DFT results

Q: What does GFN1-xTB (tight binding) give for wurtzite InP ([0001] axis strained by +4.5%, remaining dimensions unchanged)?
A: The strain energy is 19.89 meV per atom and the uniaxial tensile stress (negative in compression) is 5.130 GPa.

Q: What does SevenNet-l3i5 (machine-learned potential) give for a 2D sheet of MnBi2Te4 (biaxial in-plane strain ε = +3%)?
A: The strain energy is 7.759 meV per atom and the avg. in-plane σ2D (tension > 0) is 1.758 N/m.

Task: estimate the LDA result for ordered Cd0.5Zn0.5Te (space group P3m1, no. 156) (+3% (0001) biaxial strain, out-of-plane dimension fixed).
Answer: strain energy 17.62 meV per atom and mean in-plane normal stress in the tension-positive convention 2.893 GPa

Q: What does PBEsol give for orthorhombic NbPO5 (space group Pnma) (-1% uniaxial strain along [100])?
A: The strain energy is 0.891 meV per atom and the uniaxial tensile stress (negative in compression) is -1.770 GPa.

Task: estimate the r2SCAN result for LiCaSb (space group P4/nmm, no. 129) (biaxially strained by +3% in the (001) plane).
Answer: strain energy 8.993 meV per atom and mean in-plane normal stress in the tension-positive convention 1.831 GPa

Task: estimate the PBE+D3 result for ordered InP0.5As0.5 (space group P-4m2, no. 115) (biaxially strained by +2.25% in the (001) plane).
Answer: strain energy 5.874 meV per atom and mean in-plane normal stress in the tension-positive convention 1.530 GPa

Q: What does PBEsol give for Cd6S3SeTe2 (space group P3m1, no. 156) (biaxially strained by +1% in the (11-20) plane)?
A: The strain energy is 1.121 meV per atom and the mean in-plane normal stress in the tension-positive convention is 0.677 GPa.

Task: estimate the PBEsol result for Sr2MgWO6 (space group I4/m) (+2% biaxial strain in the (001) plane, other dimensions held).
Answer: strain energy 8.530 meV per atom and mean in-plane normal stress in the tension-positive convention 5.643 GPa

Q: What does PET-OMat-S (machine-learned potential) give for zinc-blende FeN (space group F-43m) (+0.8% uniaxial strain along [110])?
A: The strain energy is 0.252 meV per atom and the uniaxial tensile stress (negative in compression) is 1.234 GPa.

Task: estimate the PBE result for In2AlP2As (space group P3m1, no. 156) (+3% (0001) biaxial strain, out-of-plane dimension fixed).
Answer: strain energy 20.20 meV per atom and mean in-plane normal stress in the tension-positive convention 3.974 GPa

Q: What does PET-OMAD-S (machine-learned potential) give for Ba2Zr2N3F3 (space group P4mm, no. 99) (biaxially strained by -0.5% in the (001) plane)?
A: The strain energy is 0.632 meV per atom and the mean in-plane normal stress in the tension-positive convention is -1.171 GPa.

Task: estimate the PBEsol result for Nb5Ti3N8 (space group P2/m, no. 10) (-3% [010] uniaxial strain).
Answer: strain energy 10.09 meV per atom and uniaxial tensile stress (negative in compression) -10.35 GPa

Q: What does PET-OMat-S (machine-learned potential) give for Cd6S3Se2Te (space group Cm, no. 8) (+1% [100] uniaxial strain)?
A: The strain energy is 0.401 meV per atom and the uniaxial tensile stress (negative in compression) is 0.453 GPa.

Q: What does LDA give for 4H-ZnS (space group P63mc, no. 186) (biaxially strained by +0.8% in the (0001) plane)?
A: The strain energy is 1.285 meV per atom and the mean in-plane normal stress in the tension-positive convention is 1.350 GPa.

Q: What does PET-OMAD-S (machine-learned potential) give for cubic SrTiO3 (biaxially strained by -0.75% in the (111) plane)?
A: The strain energy is 1.476 meV per atom and the mean in-plane normal stress in the tension-positive convention is -2.730 GPa.

Q: What does r2SCAN give for AlGaNP (space group Pm, no. 6) (under +1.5% shear between [001] and [100])?
A: The strain energy is 0.627 meV per atom and the shear stress τ is 0.867 GPa.

Task: estimate the rigid-ion Morse (force field) result for Sr2TiSnO6 (space group P4mm, no. 99) (biaxially strained by +2.25% in the (001) plane) (remark: doubtful).
Answer: strain energy 11.20 meV per atom and mean in-plane normal stress in the tension-positive convention 5.982 GPa

Q: What does PET-OMat-S+D3(BJ) (machine-learned potential) give for WMoS2Se2 (space group P-6m2, no. 187) (-2% [1-100] uniaxial strain)?
A: The strain energy is 4.568 meV per atom and the uniaxial tensile stress (negative in compression) is -3.973 GPa.

Q: What does PET-OMat-S (machine-learned potential) give for CoWP (space group Pnma, no. 62) (biaxially strained by +2.4% in the (001) plane)?
A: The strain energy is 18.15 meV per atom and the mean in-plane normal stress in the tension-positive convention is 9.619 GPa.

Task: estimate the PBE result for HfZrTi2O8 (space group Pm, no. 6) (+1% [001] uniaxial strain).
Answer: strain energy 0.217 meV per atom and uniaxial tensile stress (negative in compression) 0.326 GPa

Task: estimate the MACE-MPA-0 (machine-learned potential) result for InGaAlP3 (space group Imm2, no. 44) (biaxially strained by +3% in the (001) plane).
Answer: strain energy 13.04 meV per atom and mean in-plane normal stress in the tension-positive convention 2.947 GPa

Q: What does PBEsol give for h-ScN (-3% [0001] uniaxial strain)?
A: The strain energy is 14.52 meV per atom and the uniaxial tensile stress (negative in compression) is -12.22 GPa.

Task: estimate the PBE result for matlockite-type BaFBr (space group P4/nmm) (-2.4% uniaxial strain along [110]).
Answer: strain energy 2.433 meV per atom and uniaxial tensile stress (negative in compression) -1.268 GPa

Q: What does LDA give for ordered Sn0.5Si0.5O2 (space group C2, no. 5) (biaxially strained by +1% in the (010) plane)?
A: The strain energy is -0.018 meV per atom and the mean in-plane normal stress in the tension-positive convention is 0.231 GPa.

Task: estimate the MACE-MPA-0+D3(BJ) (machine-learned potential) result for HfZrSn2S8 (space group C2/m, no. 12) (+1% [010] uniaxial strain).
Answer: strain energy 0.548 meV per atom and uniaxial tensile stress (negative in compression) 0.758 GPa

Task: estimate the PBE result for Ge-III (+0.75% [110] uniaxial strain).
Answer: strain energy 0.350 meV per atom and uniaxial tensile stress (negative in compression) 0.707 GPa

Q: What does PET-OMat-S (machine-learned potential) give for Ru2Ni2CuAl5 (space group P2/m, no. 10) (-2.4% [001] uniaxial strain)?
A: The strain energy is 4.020 meV per atom and the uniaxial tensile stress (negative in compression) is -4.138 GPa.

Q: What does MACE-MPA-0 (machine-learned potential) give for wurtzite CdSe (space group P63mc) (+1.5% uniaxial strain along [0001])?
A: The strain energy is 1.140 meV per atom and the uniaxial tensile stress (negative in compression) is 0.810 GPa.

Q: What does EAM (force field) give for TiCuAl2 (space group Imm2, no. 44) (+4.5% [010] uniaxial strain) (remark: doubtful: it relaxed to a cell whose proportions differ from the given one's by over 8%)?
A: The strain energy is 11.32 meV per atom and the uniaxial tensile stress (negative in compression) is 4.943 GPa.

Task: estimate the PET-OMat-S (machine-learned potential) result for ordered Ge0.25Si0.75O2 (space group C2/m, no. 12) (biaxially strained by -0.5% in the (001) plane).
Answer: strain energy 0.688 meV per atom and mean in-plane normal stress in the tension-positive convention -2.646 GPa

Task: estimate the SevenNet-l3i5 (machine-learned potential) result for Co2PtNi2 (space group R3m, no. 160) (biaxially strained by +3.6% in the (11-20) plane).
Answer: strain energy 24.61 meV per atom and mean in-plane normal stress in the tension-positive convention 9.302 GPa

Q: What does PBEsol give for SnSi5C6 (space group P3m1, no. 156) (biaxially strained by +0.75% in the (10-10) plane)?
A: The strain energy is 1.872 meV per atom and the mean in-plane normal stress in the tension-positive convention is 3.602 GPa.